DFT results

Crystal	Symmetry	Theory	Result
Rb3NaAg2Bi2	Pm	r2SCAN+rVV10 shifted to the HSE06 gap	refractive index at 589 nm (at 33° from a) 3.41; refractive index at 589 nm (along b) 4.32; refractive index at 589 nm (at 46° from c) 4.85
cesium indium molybdenum oxide (CsInMo2O8)	P-3m1	r2SCAN+SOC	valence spin splitting 0.00 meV; valence spin splitting coefficient α 0.00 eV Å; conduction spin splitting 0.00 meV; conduction spin splitting coefficient α 0.00 eV Å
CeBiOS2	P4/nmm	r2SCAN+rVV10	density 6.57 g/cm³
cesium chromium sulfide (Cs4CrS4)	P42/nmc	r2SCAN+rVV10 shifted to the HSE06 gap	refractive index at long wavelengths 1.98; electronic permittivity 3.93; refractive index at 589 nm 2.12; birefringence at long wavelengths 0.022; birefringence at 589 nm 0.046; onset of direct absorption at 1 per μm 2.58 eV